Formula, Symmetry, Functional, Remark, Energy relative to the composition-weighted average of NbNi₂Ga and HfNi₂Ga in their Fm3̄m forms [meV atom⁻¹]
HfNb₂Ni₆Ga₃, "Immm, orthorhombic", LDA, doubtful: it includes the strain energy of another functional's geometry, -5.021